Relaxed structures from a DFT study of Ag on Al's site in ScAl7N8 (Cm)

They can include metastable forms and reference structures, such as a clean host or a free molecule. Learned potentials proposed many of the starting structures, and made any amorphous part.

A periodic cell (AgAl27N32Sc4, charge +4), relaxed in HSE06 with forces of up to 0.30 eV/Å left:
64
Lattice="-5.0116 6.3218 5.4805 5.0116 6.3218 -5.4805 -5.0257 6.3218 -5.484" pbc="T T T"
Al 0.013 11.046 -8.024
Al -2.488 9.406 -7.262
N -0.621 9.443 -7.335
Al -2.434 12.668 -7.263
N -0.551 12.624 -7.236
Al -4.976 9.46 -5.459
N -3.065 9.481 -5.451
N -2.975 12.643 -5.459
Al -4.986 15.738 -5.509
N -3.156 6.318 -5.446
Sc 4.729 6.384 -5.402
Sc -0.006 9.387 -5.396
N 2.072 9.447 -5.448
Sc -5.035 12.655 -5.397
N -3.018 15.794 -5.447
Ag 0.5 6.322 -4.903
Al -2.433 11.067 -4.576
Al -2.43 14.201 -4.561
Al -2.584 7.856 -4.481
N -5.614 10.949 -4.496
N -0.577 11.134 -4.525
N -5.634 14.34 -4.504
Al 2.648 7.984 -4.447
N -5.527 8.084 -4.367
N -5.334 17.222 -4.401
N -0.751 7.848 -4.335
Al -4.792 10.589 -2.952
Al -4.861 14.507 -2.887
Al -0.007 10.963 -2.788
N 2.009 4.72 -2.71
Al 0.011 7.88 -2.662
N 1.939 7.886 -2.687
N -3.026 11.03 -2.712
N -3.03 14.202 -2.71
N -3.086 4.709 -2.644
Al -4.965 7.844 -2.612
N -3.098 7.893 -2.634
Al 0.205 4.755 -2.362
N -0.386 12.649 -1.995
N -5.652 12.767 -2.039
N -0.594 6.28 -1.877
Al -2.364 12.611 -1.877
Al -2.438 3.159 -1.774
N -0.529 3.161 -1.834
Al -2.496 6.303 -1.794
N -5.611 9.44 -1.819
Al -2.433 9.436 -1.763
Al -7.527 9.479 -1.816
N -0.548 9.468 -1.781
Al -8.282 12.616 -1.819
N -5.79 12.154 -1.119
N -2.471 12.577 0.038
Al -4.953 6.327 0.061
N -3.013 6.311 0.054
N -2.991 9.506 0.056
Sc -5.057 9.658 0.075
N -5.563 7.913 0.919
Al -2.485 4.715 0.969
Al -2.498 7.901 0.964
Al -2.271 10.945 1.008
Al -8.245 11.063 0.987
Al -4.99 7.969 2.67
N -3.116 4.686 2.759
N -3.099 7.904 2.76

A periodic cell (AgAl27N32Sc4, charge +3, net moment 1 μB), relaxed in HSE06 with forces of up to 0.30 eV/Å left:
64
Lattice="-5.0116 6.3218 5.4805 5.0116 6.3218 -5.4805 -5.0257 6.3218 -5.484" pbc="T T T"
Al 0.01 11.027 -8.03
Al -2.482 9.407 -7.267
N -0.622 9.432 -7.34
N -0.545 12.629 -7.254
Al -2.428 12.675 -7.263
N 2.069 9.444 -5.456
N -3.059 9.478 -5.463
N -2.977 12.646 -5.459
Al -4.996 15.722 -5.476
N -3.021 15.799 -5.452
N -3.167 6.327 -5.442
Sc 4.726 6.373 -5.424
Sc -0.01 9.402 -5.399
Al -4.968 9.456 -5.44
Sc -5.04 12.653 -5.403
Ag 0.497 6.336 -4.84
Al -2.443 11.061 -4.569
Al -2.571 7.861 -4.486
Al 2.645 7.972 -4.459
N -5.614 10.94 -4.532
N -0.58 11.154 -4.528
Al -2.443 14.209 -4.55
N -5.643 14.319 -4.472
N -5.536 8.062 -4.392
N -5.342 17.221 -4.401
N -0.751 7.906 -4.308
Al -4.874 10.803 -2.886
Al -0.011 10.983 -2.784
Al -4.925 14.364 -2.794
N -3.085 4.709 -2.651
N 2.01 4.724 -2.709
N 1.938 7.891 -2.685
N -3.022 11.027 -2.725
N -3.041 14.199 -2.709
Al -4.96 7.87 -2.643
N -3.092 7.886 -2.644
Al 0.007 7.904 -2.647
Al 0.205 4.745 -2.355
N -5.432 12.555 -2.063
N -0.403 12.657 -2.008
N -0.597 6.281 -1.886
N -5.607 9.447 -1.87
Al -2.37 12.609 -1.884
Al -2.447 3.148 -1.786
N -0.53 3.154 -1.834
Al -2.503 6.303 -1.802
Al -2.456 9.447 -1.78
Al -7.518 9.483 -1.825
N -0.554 9.484 -1.755
Al -8.191 12.618 -1.81
N -5.734 12.088 -1.002
Al -4.965 6.348 0.05
N -3.02 6.312 0.047
Sc -5.09 9.703 0.022
N -2.474 12.576 0.034
N -3.007 9.511 0.051
N -5.572 7.939 0.906
Al -2.48 4.711 0.952
Al -2.508 7.906 0.957
Al -2.282 10.951 0.998
Al -8.251 11.068 0.981
Al -4.99 7.964 2.659
N -3.113 4.692 2.75
N -3.097 7.903 2.757

A periodic cell (AgAl27N32Sc4, charge +2, net moment 2 μB), relaxed in HSE06:
64
Lattice="-5.0116 6.3218 5.4805 5.0116 6.3218 -5.4805 -5.0257 6.3218 -5.484" pbc="T T T"
Al -0.006 11.072 -8.212
N -0.643 9.491 -7.427
Al -2.526 9.472 -7.321
Al -2.439 12.642 -7.288
N -0.535 12.642 -7.286
Al -2.526 15.812 -7.321
N 1.961 6.32 -5.477
Al -5.012 9.454 -5.469
N -3.062 9.479 -5.468
Sc 0.02 9.529 -5.515
N 2.068 9.472 -5.475
N -2.989 12.642 -5.482
Al -5.012 15.83 -5.468
N -3.062 15.805 -5.468
Sc -5.052 12.642 -5.443
Al -2.473 11.085 -4.556
Al -2.473 14.199 -4.556
N -5.593 7.92 -4.527
Al 2.55 7.927 -4.521
Al -2.5 7.968 -4.481
N -5.624 10.933 -4.521
N -0.592 11.155 -4.5
N -5.624 14.351 -4.521
N -5.593 17.364 -4.527
N -0.638 8.015 -4.33
Al -4.949 10.948 -2.808
Al -4.949 14.336 -2.807
N -3.109 4.729 -2.707
N 1.961 4.755 -2.712
Al -5.017 7.89 -2.732
N -3.109 7.912 -2.707
N 1.961 7.886 -2.712
N -3.065 11.035 -2.737
Al -0.001 11.073 -2.739
N -3.065 14.249 -2.737
Al 0.079 4.756 -2.624
Al 0.079 7.884 -2.624
N -5.586 12.642 -2.174
N -0.618 6.32 -1.906
N -5.654 9.471 -1.947
Al -7.48 12.642 -1.946
Al -2.52 12.642 -1.881
N -0.628 12.642 -1.881
N -0.531 3.149 -1.815
Al -2.439 3.161 -1.817
Al -2.515 6.32 -1.828
Al -2.438 9.479 -1.817
N -0.53 9.492 -1.815
Al -4.98 6.32 0.034
N -3.029 6.32 0.024
Sc -4.992 9.433 -0.034
N -2.943 9.49 0.005
Sc -9.869 12.642 -0.026
N -7.671 12.642 -0.013
Ag -5.209 12.642 -0.026
Al -2.477 4.722 0.942
Al -2.477 7.919 0.942
N -5.603 7.807 0.981
Al -7.511 10.995 1
Al -2.462 11.035 0.96
N -5.649 10.947 1.15
Al -5.013 7.889 2.742
N -3.106 4.747 2.754
N -3.106 7.893 2.754

A periodic cell (AgAl27N32Sc4, charge +1, net moment 1 μB), relaxed in HSE06:
64
Lattice="-5.0116 6.3218 5.4805 5.0116 6.3218 -5.4805 -5.0257 6.3218 -5.484" pbc="T T T"
Al -0.027 11.067 -8.206
N -0.65 9.482 -7.422
Al -2.532 9.472 -7.326
Al -2.457 12.643 -7.281
N -0.553 12.643 -7.278
Al -2.533 15.813 -7.327
Al -5.018 9.436 -5.464
N -3.059 9.466 -5.467
Sc -0.01 9.484 -5.497
N 2.039 9.459 -5.481
N -2.994 12.643 -5.469
Al -5.018 15.85 -5.465
N -3.059 15.82 -5.467
Sc -5.063 12.643 -5.417
Al -2.478 11.076 -4.552
Al -2.478 14.21 -4.552
N -5.611 7.91 -4.521
Al -2.496 7.947 -4.468
Al 2.523 7.903 -4.532
N -5.632 10.91 -4.541
N -0.596 11.147 -4.51
N -5.632 14.376 -4.541
N -5.611 17.375 -4.521
N -0.649 7.977 -4.296
Al -4.976 10.979 -2.812
Al -4.976 14.307 -2.812
N -3.132 4.735 -2.696
N 1.945 4.759 -2.706
Al -5.039 7.897 -2.725
N -3.132 7.907 -2.696
N 1.945 7.883 -2.707
N -3.08 11.035 -2.743
Al -0.013 11.075 -2.742
N -3.079 14.25 -2.743
Al 0.055 4.757 -2.612
Al 0.054 7.885 -2.611
N -5.588 12.643 -2.204
Al -7.459 12.643 -1.962
N -0.632 6.321 -1.867
N -5.663 9.482 -1.942
Al -2.54 12.643 -1.868
N -0.641 12.643 -1.894
N -0.541 3.14 -1.803
Al -2.453 3.157 -1.82
Al -2.527 6.321 -1.817
Al -2.454 9.484 -1.819
N -0.542 9.502 -1.803
Ag -5.251 12.643 -0.101
Al -4.987 6.321 0.035
N -3.034 6.321 0.036
Sc -5.022 9.48 -0.017
N -2.973 9.505 0
Sc -9.886 12.643 -0.036
N -7.701 12.643 -0.029
N -3.084 12.643 -0.017
Al -2.485 4.703 0.936
Al -2.485 7.939 0.936
Al -2.489 11.061 0.949
N -5.608 7.818 0.971
Al -7.507 11.017 1.013
N -5.66 10.987 1.185
N -3.117 4.744 2.746
Al -5.024 7.888 2.738
N -3.117 7.898 2.746

A periodic cell (AgAl27N32Sc4, net moment 2 μB), relaxed in HSE06 with forces of up to 0.11 eV/Å left:
64
Lattice="-5.0116 6.3218 5.4805 5.0116 6.3218 -5.4805 -5.0257 6.3218 -5.484" pbc="T T T"
Al 0.008 11.051 -8.188
N -0.637 9.474 -7.414
Al -2.518 9.47 -7.325
Al -2.45 12.64 -7.29
N -0.543 12.642 -7.289
N 2.213 6.32 -5.478
Sc -0.011 9.443 -5.484
Al -4.984 9.452 -5.465
N -3.037 9.47 -5.469
N 2.05 9.457 -5.48
N -2.968 12.645 -5.471
Al -4.985 15.832 -5.469
N -3.038 15.815 -5.471
Sc -5.038 12.642 -5.414
Al -2.46 11.068 -4.555
Al -2.46 14.22 -4.553
Al -2.525 7.883 -4.504
Al 2.582 7.933 -4.512
N -5.571 7.97 -4.482
N -5.617 10.916 -4.546
N -0.578 11.134 -4.526
N -5.616 14.369 -4.547
N -5.568 17.313 -4.483
N -0.669 7.919 -4.328
Al -4.994 11.012 -2.797
Al 0.016 11.07 -2.758
Al -4.99 14.272 -2.799
N -3.106 4.734 -2.69
N 1.944 4.754 -2.711
Al -5.003 7.911 -2.707
N -3.105 7.908 -2.687
N 1.947 7.885 -2.709
N -3.079 11.035 -2.749
N -3.075 14.246 -2.745
Al 0.04 4.758 -2.642
Al 0.042 7.882 -2.645
N -5.607 12.643 -2.164
N -0.614 12.643 -1.967
N -0.614 6.321 -1.858
N -5.651 9.487 -1.934
Al -7.472 12.641 -1.89
Al -2.5 12.639 -1.894
N -0.526 3.134 -1.803
Al -2.441 3.156 -1.823
Al -2.507 6.32 -1.814
Al -7.532 9.495 -1.846
Al -2.443 9.486 -1.82
N -0.528 9.504 -1.807
Ag -5.041 12.642 -0.094
Al -4.981 6.32 0.028
N -3.03 6.321 0.034
Sc -5.025 9.519 -0.005
N -2.964 9.503 0.003
N -7.952 12.642 -0.025
Sc -0.002 12.64 -0.028
Al -2.469 4.709 0.937
Al -2.468 7.931 0.939
N -5.589 7.828 0.956
Al -2.426 11.029 0.968
Al -7.535 11.079 0.975
N -5.68 11.044 1.154
N -3.099 4.739 2.739
Al -4.993 7.892 2.722
N -3.097 7.904 2.743

A periodic cell (AgAl27N32Sc4, charge -2), relaxed in HSE06 with forces of up to 0.11 eV/Å left:
64
Lattice="-5.0116 6.3218 5.4805 5.0116 6.3218 -5.4805 -5.0257 6.3218 -5.484" pbc="T T T"
Al 0.015 11.034 -8.174
N -0.654 9.464 -7.414
Al -2.528 9.475 -7.327
Al -2.464 12.643 -7.302
N -0.554 12.641 -7.294
Al -2.53 15.809 -7.327
N 2.449 6.32 -5.473
Sc -0.009 9.408 -5.475
Al -4.98 9.463 -5.458
N -3.058 9.487 -5.482
N 2.072 9.459 -5.474
N -2.959 12.642 -5.472
Al -4.981 15.82 -5.459
N -3.06 15.797 -5.483
Sc -5.029 12.642 -5.432
Al -2.452 11.057 -4.553
Al -2.453 14.228 -4.554
Al -2.528 7.874 -4.521
Al 2.609 7.918 -4.522
N -5.608 10.934 -4.542
N -0.575 11.138 -4.542
N -5.609 14.35 -4.542
N -5.541 8.018 -4.448
N -5.541 17.266 -4.449
N -0.726 8.002 -4.335
Al -5.013 11.043 -2.769
Al 0.022 11.063 -2.773
Al -5.012 14.241 -2.77
N -3.113 4.731 -2.669
Al 0.009 4.747 -2.702
N 1.934 4.757 -2.718
Al -4.998 7.929 -2.693
N -3.114 7.909 -2.669
Al 0.008 7.894 -2.702
N 1.933 7.884 -2.72
N -3.079 11.042 -2.744
N -3.078 14.242 -2.744
N -5.667 12.642 -2.162
N -0.583 12.642 -2.029
N -0.614 6.32 -1.873
N -5.667 9.498 -1.933
Al -2.468 12.642 -1.867
N -0.524 3.128 -1.788
Al -2.433 3.154 -1.82
Al -2.504 6.32 -1.822
Al -2.436 9.486 -1.819
N -0.527 9.514 -1.79
Al -7.492 12.642 -1.848
Ag -4.869 12.638 -0.057
Al -4.982 6.321 0.022
N -3.027 6.321 0.034
N -2.941 9.504 0.008
Sc -5.022 9.554 0.005
N -8.064 12.642 -0.016
Sc -0.162 12.642 -0.021
Al -2.459 4.708 0.943
N -5.587 7.825 0.939
Al -2.459 7.933 0.944
Al -2.403 11.044 0.959
Al -7.541 11.087 0.959
N -5.738 10.959 1.146
N -3.102 4.728 2.735
Al -4.989 7.9 2.707
N -3.103 7.913 2.736

A periodic cell (AgAl27N32Sc4, charge -1, net moment 1 μB), relaxed in HSE06 with forces of up to 0.12 eV/Å left:
64
Lattice="-5.0116 6.3218 5.4805 5.0116 6.3218 -5.4805 -5.0257 6.3218 -5.484" pbc="T T T"
Al 0.022 11.036 -8.181
N -0.641 9.464 -7.41
Al -2.522 9.472 -7.328
Al -2.454 12.64 -7.303
N -0.547 12.639 -7.297
Sc -0.021 9.413 -5.478
Al -4.976 9.466 -5.467
N -3.044 9.482 -5.479
N 2.05 9.451 -5.475
N -2.961 12.64 -5.477
Al -4.975 15.814 -5.466
N -3.044 15.798 -5.48
Sc -5.03 12.64 -5.429
Al -2.461 11.063 -4.554
Al -2.46 14.218 -4.554
Al -2.56 7.865 -4.525
Al 2.616 7.918 -4.523
N -5.538 8.016 -4.46
N -5.617 10.93 -4.546
N -0.578 11.125 -4.54
N -5.617 14.349 -4.546
N -5.538 17.264 -4.46
N -0.72 7.913 -4.342
Al -5.006 11.036 -2.786
Al 0.033 11.064 -2.773
Al -5.006 14.244 -2.786
N -3.101 4.728 -2.677
Al 0.027 4.754 -2.678
N 1.941 4.753 -2.723
Al -4.99 7.921 -2.7
N -3.102 7.909 -2.677
Al 0.027 7.882 -2.677
N 1.941 7.883 -2.723
N -3.079 11.042 -2.745
N -3.078 14.237 -2.745
N -5.649 12.64 -2.138
N -0.582 12.64 -2.031
N -0.612 6.318 -1.871
N -5.652 9.494 -1.929
Al -7.492 12.64 -1.857
Al -2.462 12.64 -1.878
Al -2.444 3.148 -1.819
N -0.53 3.133 -1.809
Al -2.504 6.319 -1.818
Al -7.532 9.487 -1.848
Al -2.443 9.488 -1.819
N -0.529 9.503 -1.809
Al -4.984 6.319 0.022
N -3.034 6.318 0.03
Sc -5.032 9.546 0.003
N -2.961 9.507 0.005
N -8.057 12.64 -0.024
Ag -4.908 12.639 -0.025
N -2.592 12.64 0
Sc -0.15 12.64 -0.03
Al -2.469 4.707 0.936
N -5.59 7.834 0.941
Al -2.468 7.929 0.936
Al -2.395 11.04 0.957
Al -7.571 11.093 0.956
N -5.73 11.045 1.138
N -3.091 4.725 2.733
Al -4.978 7.894 2.707
N -3.091 7.911 2.733

A periodic cell (AgAl27N32Sc4, charge -4), relaxed in HSE06:
64
Lattice="-5.0116 6.3218 5.4805 5.0116 6.3218 -5.4805 -5.0257 6.3218 -5.484" pbc="T T T"
Al 0.017 11.044 -8.161
N -0.676 9.489 -7.416
Al -2.538 9.473 -7.321
Al -2.491 12.643 -7.257
N -0.571 12.643 -7.275
Al -2.538 15.813 -7.321
Sc -0.013 9.322 -5.483
Al -4.946 9.397 -5.481
N -3.033 9.455 -5.487
N -3.033 15.831 -5.486
Al -4.946 15.888 -5.481
N 2.556 6.321 -5.397
N 2.066 9.456 -5.443
N -3.014 12.642 -5.441
Sc -5.134 12.643 -5.208
N -5.574 10.781 -4.568
Al -2.47 11.05 -4.559
N -0.588 11.114 -4.579
Al -2.471 14.235 -4.56
N -5.574 14.505 -4.567
Al -2.519 7.855 -4.516
Al 2.63 7.919 -4.493
N -5.509 7.984 -4.433
N -5.51 17.301 -4.432
N -0.724 7.956 -4.268
N -5.996 12.643 -2.98
N -3.073 11.009 -2.764
Al -0.039 11.069 -2.795
N -3.072 14.276 -2.765
N 1.928 4.763 -2.69
Al -4.995 7.92 -2.68
N 1.927 7.879 -2.691
Al -5.026 11.075 -2.725
Al -5.026 14.21 -2.725
N -3.108 4.747 -2.649
Al 0.002 4.761 -2.631
N -3.108 7.895 -2.649
Al 0.002 7.88 -2.631
N -0.669 12.643 -2.056
N -5.688 9.474 -1.936
Al -7.515 12.642 -1.933
N -0.546 3.108 -1.789
Al -2.448 3.153 -1.795
Al -2.486 6.321 -1.777
N -0.604 6.321 -1.769
Al -2.448 9.489 -1.794
N -0.546 9.534 -1.789
Al -2.633 12.643 -1.79
Ag -4.996 12.643 -0.236
N -8.048 12.643 -0.057
Al -4.979 6.321 0.032
N -2.946 9.507 0.038
Sc -5.024 9.641 -0.002
Sc -0.197 12.642 -0.047
N -3.027 6.321 0.054
N -5.6 7.85 0.902
Al -2.402 4.725 1.007
Al -2.402 7.916 1.007
Al -2.382 11.045 0.987
Al -7.531 11.109 0.964
N -5.736 11.009 1.212
N -3.177 4.69 2.749
Al -5.05 7.895 2.685
N -3.176 7.952 2.749

A periodic cell (AgAl27N32Sc4, charge -3, net moment 1 μB), relaxed in HSE06 with forces of up to 0.14 eV/Å left:
64
Lattice="-5.0116 6.3218 5.4805 5.0116 6.3218 -5.4805 -5.0257 6.3218 -5.484" pbc="T T T"
Al 0 11.037 -8.164
N -0.679 9.476 -7.414
Al -2.547 9.475 -7.326
Al -2.486 12.643 -7.292
N -0.576 12.643 -7.293
Al -2.548 15.811 -7.326
Sc -0.007 9.348 -5.483
Al -4.984 9.454 -5.461
N -3.068 9.48 -5.489
N 2.078 9.465 -5.465
N -2.978 12.643 -5.464
Al -4.984 15.832 -5.462
N -3.069 15.805 -5.489
N 2.561 6.321 -5.435
Sc -5.056 12.643 -5.376
Al -2.452 11.048 -4.562
N -0.576 11.122 -4.57
Al -2.453 14.238 -4.563
Al -2.556 7.871 -4.518
Al 2.614 7.92 -4.515
N -5.61 10.902 -4.544
N -5.61 14.384 -4.544
N -5.528 8.02 -4.439
N -5.528 17.266 -4.439
N -0.762 7.995 -4.301
Al -5.018 11.042 -2.751
N -3.076 11.026 -2.76
Al -0.015 11.062 -2.792
Al -5.018 14.243 -2.752
N -3.076 14.26 -2.76
N -3.13 4.739 -2.654
Al -0.004 4.753 -2.683
N 1.92 4.758 -2.714
Al -5.012 7.927 -2.683
N -3.13 7.902 -2.654
Al -0.004 7.889 -2.683
N 1.92 7.883 -2.714
N -5.784 12.643 -2.34
N -0.619 12.643 -2.051
N -5.692 9.488 -1.933
Al -7.546 12.643 -1.879
N -0.537 3.125 -1.787
Al -2.441 3.157 -1.816
Al -2.508 6.321 -1.805
N -0.618 6.321 -1.838
Al -2.443 9.484 -1.816
N -0.538 9.517 -1.787
Al -2.536 12.643 -1.83
Ag -4.932 12.643 -0.086
Al -4.988 6.321 0.021
N -3.031 6.321 0.044
N -2.934 9.499 0.015
Sc -5.019 9.616 -0.003
N -8.077 12.643 -0.028
Sc -0.197 12.643 -0.032
N -5.588 7.842 0.91
Al -2.459 4.71 0.961
Al -2.459 7.932 0.96
Al -2.397 11.044 0.965
Al -7.567 11.093 0.963
N -5.774 10.968 1.179
N -3.146 4.711 2.734
Al -5.026 7.902 2.689
N -3.146 7.932 2.734

A periodic cell (AgAl27N32Sc4), relaxed in HSE06 with forces of up to 0.13 eV/Å left:
64
Lattice="-5.0116 6.3218 5.4805 5.0116 6.3218 -5.4805 -5.0257 6.3218 -5.484" pbc="T T T"
Al -0.029 11.063 -8.21
N -0.661 9.481 -7.436
Al -2.538 9.472 -7.327
Al -2.467 12.642 -7.283
N -0.557 12.642 -7.281
Al -2.539 15.813 -7.325
Al -5.02 9.429 -5.459
N -3.069 9.467 -5.469
Sc -0.009 9.49 -5.493
N 2.053 9.462 -5.479
N -2.999 12.643 -5.469
N -3.074 15.819 -5.47
Al -5.024 15.856 -5.459
Sc -5.068 12.644 -5.425
Al -2.479 11.073 -4.55
N -5.617 7.899 -4.52
Al 2.511 7.9 -4.531
Al -2.445 7.965 -4.468
N -5.627 10.907 -4.545
N -0.6 11.165 -4.508
Al -2.482 14.214 -4.55
N -5.629 14.378 -4.545
N -5.619 17.388 -4.521
N -0.634 8.06 -4.302
Al -4.987 10.991 -2.805
Al -4.988 14.292 -2.805
N -3.133 4.733 -2.7
N 1.937 4.759 -2.704
Al -5.04 7.9 -2.728
N -3.132 7.909 -2.701
N 1.939 7.883 -2.705
N -3.081 11.034 -2.739
Al -0.02 11.075 -2.742
N -3.082 14.251 -2.738
Al 0.035 4.738 -2.646
Al 0.037 7.903 -2.641
N -5.585 12.641 -2.212
N -5.675 9.481 -1.957
Al -7.434 12.643 -1.962
N -0.63 6.32 -1.882
Al -2.55 12.643 -1.857
N -0.645 12.643 -1.879
N -0.538 3.128 -1.783
Al -2.445 3.159 -1.819
Al -2.523 6.321 -1.829
Al -2.447 9.483 -1.817
N -0.54 9.515 -1.785
Ag -5.253 12.646 -0.066
Al -4.986 6.323 0.033
N -3.029 6.32 0.031
Sc -5.025 9.473 -0.015
N -2.964 9.502 0.002
Sc -9.859 12.643 -0.029
N -7.673 12.644 -0.023
N -3.1 12.645 -0.008
Al -2.477 4.703 0.938
Al -2.48 7.94 0.938
Al -2.503 11.064 0.949
N -5.615 7.8 0.974
Al -7.457 10.998 1.012
N -5.648 10.902 1.175
N -3.122 4.748 2.747
Al -5.032 7.889 2.739
N -3.123 7.894 2.748

A periodic cell (AgAl27N32Sc4, charge +2), relaxed in HSE06:
64
Lattice="-5.0116 6.3218 5.4805 5.0116 6.3218 -5.4805 -5.0257 6.3218 -5.484" pbc="T T T"
Al -0.023 11.071 -8.204
N -0.641 9.485 -7.414
Al -2.528 9.47 -7.324
Al -2.446 12.643 -7.276
N -0.548 12.643 -7.284
Al -5.016 9.439 -5.468
N -3.048 9.455 -5.461
Sc -0.024 9.465 -5.487
N 2.025 9.458 -5.482
N -2.993 12.643 -5.469
Al -5.016 15.846 -5.467
N -3.048 15.83 -5.462
Sc -5.062 12.643 -5.396
Al -2.476 11.077 -4.558
Al -2.476 14.21 -4.558
N -5.615 7.91 -4.527
Al -2.516 7.932 -4.463
Al 2.522 7.914 -4.528
N -5.638 10.905 -4.533
N -0.593 11.138 -4.514
N -5.638 14.381 -4.532
N -5.615 17.376 -4.527
N -0.637 7.853 -4.297
Al -4.961 10.968 -2.814
N -3.073 11.032 -2.75
Al -4.961 14.318 -2.813
N -3.074 14.253 -2.75
N -3.128 4.738 -2.699
N 1.954 4.759 -2.705
Al -5.035 7.893 -2.724
N -3.127 7.904 -2.699
N 1.954 7.884 -2.704
Al -0.009 11.073 -2.748
Al 0.073 4.78 -2.587
Al 0.073 7.862 -2.587
N -5.573 12.643 -2.163
Al -7.467 12.643 -1.976
N -5.651 9.479 -1.934
Al -2.547 12.643 -1.888
N -0.649 12.643 -1.902
Al -2.464 3.16 -1.821
N -0.546 3.155 -1.825
Al -2.527 6.321 -1.808
N -0.629 6.321 -1.841
Al -7.537 9.494 -1.844
Al -2.462 9.482 -1.82
N -0.545 9.487 -1.825
Ag -5.296 12.643 -0.115
Al -4.987 6.321 0.03
N -3.039 6.321 0.035
Sc -5.035 9.498 -0.006
N -2.986 9.506 -0.002
Sc -9.888 12.643 -0.049
N -7.703 12.642 -0.041
N -3.105 12.643 -0.028
Al -2.494 4.705 0.93
Al -2.494 7.936 0.93
N -5.604 7.826 0.966
Al -7.528 11.031 1.018
Al -2.49 11.05 0.952
N -5.648 11.11 1.183
N -3.111 4.742 2.746
Al -5.021 7.891 2.733
N -3.111 7.9 2.745

A periodic cell (AgAl27N32Sc4, charge +2), relaxed in HSE06 with forces of up to 0.25 eV/Å left:
64
Lattice="-5.0116 6.3218 5.4805 5.0116 6.3218 -5.4805 -5.0257 6.3218 -5.484" pbc="T T T"
Al -0.022 11.073 -8.207
N -0.648 9.491 -7.416
Al -2.533 9.472 -7.323
Al -2.45 12.644 -7.284
N -0.55 12.643 -7.283
Al -2.539 15.813 -7.325
Al -5.027 9.448 -5.474
N -3.076 9.472 -5.47
Sc 0.005 9.51 -5.502
N 2.05 9.458 -5.482
N -2.996 12.643 -5.477
Al -5.021 15.835 -5.459
N -3.066 15.816 -5.465
Sc -5.06 12.643 -5.434
Al -2.484 11.078 -4.557
Al -2.48 14.205 -4.555
N -5.617 7.915 -4.533
Al 2.522 7.908 -4.528
Al -2.52 7.962 -4.467
N -5.636 10.928 -4.535
N -0.602 11.149 -4.505
N -5.635 14.351 -4.513
N -5.6 17.37 -4.523
N -0.665 7.992 -4.293
Al -4.965 10.956 -2.818
Al -4.956 14.331 -2.797
N -3.124 4.733 -2.702
N 1.953 4.759 -2.711
Al -5.043 7.894 -2.732
N -3.14 7.911 -2.698
N 1.943 7.883 -2.71
N -3.081 11.029 -2.744
Al -0.016 11.076 -2.739
N -3.074 14.25 -2.739
Al 0.077 4.779 -2.611
Al 0.061 7.89 -2.604
N -5.58 12.636 -2.147
Al -7.482 12.64 -1.953
N -0.637 6.328 -1.887
N -5.668 9.478 -1.944
Al -2.539 12.635 -1.883
N -0.644 12.646 -1.889
Al -2.45 3.162 -1.823
N -0.541 3.159 -1.829
Al -2.536 6.325 -1.821
Al -2.452 9.478 -1.82
N -0.543 9.498 -1.802
Ag -5.254 12.608 -0.075
Al -4.99 6.322 0.034
N -3.039 6.318 0.032
Sc -5.003 9.461 -0.03
N -2.958 9.495 0.004
Sc -9.881 12.642 -0.036
N -7.683 12.645 -0.022
N -3.093 12.618 -0.019
Al -2.49 4.71 0.937
Al -2.49 7.924 0.941
N -5.61 7.822 0.968
Al -7.528 11.012 1.005
Al -2.469 11.039 0.956
N -5.66 11.008 1.169
N -3.117 4.747 2.749
Al -5.025 7.89 2.733
N -3.115 7.895 2.753

A periodic cell (AgAl27N32Sc4, charge +4), relaxed in DD-RSH-CAM with forces of up to 0.88 eV/Å left:
64
Lattice="-5.0116 6.3218 5.4805 5.0116 6.3218 -5.4805 -5.0257 6.3218 -5.484" pbc="T T T"
Al 0.013 11.051 -8.025
Al -2.49 9.408 -7.265
N -0.625 9.456 -7.339
Al -2.432 12.672 -7.26
Al -2.518 15.802 -7.299
N -0.551 12.625 -7.236
Al -4.976 9.453 -5.455
N -3.064 9.477 -5.452
N -2.97 12.64 -5.457
Al -4.989 15.738 -5.512
N -3.166 6.316 -5.447
Sc 4.726 6.381 -5.399
Sc -0.004 9.385 -5.398
N 2.078 9.449 -5.447
Sc -5.028 12.65 -5.39
N -3.022 15.791 -5.446
Ag 0.495 6.266 -4.849
Al -2.428 11.063 -4.578
Al -2.43 14.198 -4.562
Al -2.573 7.847 -4.484
Al 2.647 7.978 -4.451
N -5.609 10.947 -4.491
N -0.578 11.133 -4.526
N -5.631 14.339 -4.506
N -5.53 8.084 -4.364
N -5.333 17.217 -4.398
N -0.748 7.85 -4.334
Al -4.776 10.558 -2.966
Al -4.848 14.55 -2.906
Al -0.013 10.965 -2.792
N 2.006 4.724 -2.711
Al 0.007 7.88 -2.665
N 1.937 7.887 -2.688
N -3.024 11.03 -2.711
N -3.026 14.209 -2.71
N -3.089 4.71 -2.647
Al -4.964 7.841 -2.616
N -3.098 7.891 -2.637
Al 0.206 4.754 -2.346
N -0.381 12.649 -1.995
N -5.63 12.867 -2.013
N -0.595 6.279 -1.87
Al -2.368 12.613 -1.871
Al -2.434 3.167 -1.771
N -0.527 3.161 -1.83
Al -2.496 6.301 -1.794
N -5.612 9.439 -1.826
Al -2.429 9.432 -1.765
N -0.548 9.469 -1.782
Al -8.318 12.615 -1.814
N -5.83 12.167 -1.189
N -2.462 12.577 0.038
Al -4.955 6.323 0.064
N -3.013 6.309 0.056
N -2.981 9.5 0.057
Sc -5.046 9.631 0.066
N -5.566 7.905 0.924
Al -2.481 4.713 0.973
Al -2.494 7.897 0.969
Al -2.266 10.945 1.004
Al -8.252 11.062 0.984
Al -4.994 7.968 2.671
N -3.122 4.689 2.761
N -3.104 7.901 2.763
